Ni4In3Ga2 (C2/m, #12) by DFT (r2SCAN) -> average Bader volume of Ni 14.1 Å3, average Bader volume of In 18.9 Å3, average Bader volume of Ga 14.4 Å3